Computed values

Task: estimate the r²SCAN result for rhombohedral RuHfNa<sub>3</sub>O<sub>6</sub> (space group R-3c).
Answer: maximum magnetic moment on an individual atom 1.53 μB, saturation magnetization 0.00 T and energy by which FM order is favored over the best competing order -26 meV per magnetic atom

Task: estimate the r²SCAN result for hexagonal Ta<sub>2</sub>Mg<sub>3</sub>N<sub>4</sub> (space group P6<sub>3</sub>/mmc) (remark: the magnetic order is undecided).
Answer: maximum magnetic moment on an individual atom 0.08 μB, saturation magnetization 0.06 T and absolute DOS spin polarization at E<sub>F</sub> 36 %